Computed values

formula & system & method & remark & E(+1/0) − E$_{V}$, with E$_{V}$ of Ge [eV] & E(+1/-1) − E$_{V}$, with E$_{V}$ of Ge [eV] \\
\hline
normal Ge-Ge bond with added hydrogen near the Ge(001)/GeO$_{2}$ interface in model 2 & in the germanium, 0.0 Å away from interface 1 & HSE06 & one site in one model; one charge is only metastable; the passivant doesn't stay bonded at the defect; this method missed its lab check & 1.74 & 0.93 \\